We ran GGA-PBEsol on a (100)-oriented surface of In3As2Sb (space group Imm2) (8.9 Å film) (remark: doubtful: it includes the strain energy of another functional's geometry) and found that its surface energy σ is 0.50 J/m². When the (010) surface of Ge5STe4 (space group Cm) (8.3 Å film) is calculated with PET-OMat-S (machine-learned potential), the surface energy σ is 0.21 J/m². We ran SevenNet-0 (machine-learned potential) on the (0001) surface of C40 TaSi2 (space group P6222) (8.8 Å film) and found that its surface energy σ is 1.54 J/m². We ran PET-OMAD-S (machine-learned potential) on a (110)-oriented surface of LiAsSe2 (space group C2/m) (10.8 Å film) and found that its surface energy σ is 0.15 J/m².